Calculated properties

Q: What does r2SCAN+SOC give for Zr5Zn4Al intermetallic [P4/mmm, No. 123]?
A: The average volume per atom is 19 A^3/atom.